First-principles data

gaseous WOCl4(NCMe)⁺, doublet, cation of: (acetonitrile)tetrachlorooxotungsten / ωB97X-D3(BJ) / integrated spin density on the O atom (Hirshfeld partitioning): 0.00 / lowest integrated spin density on a single Cl atom (Hirshfeld partitioning): 0.00 / maximum Hirshfeld atomic spin population for Cl: 0.50 / Hirshfeld spin population on the acetonitrile ligand: 0.00
gaseous WOCl4(SMe2)⁻, doublet, anion of: tetrachloro(dimethyl sulfide)oxotungsten / ωB97X-D3(BJ) / integrated spin density on the O atom (Hirshfeld partitioning): -0.04 / lowest integrated spin density on a single Cl atom (Hirshfeld partitioning): 0.05 / maximum Hirshfeld atomic spin population for Cl: 0.06 / Hirshfeld spin population on the dimethyl sulfide ligand: 0.01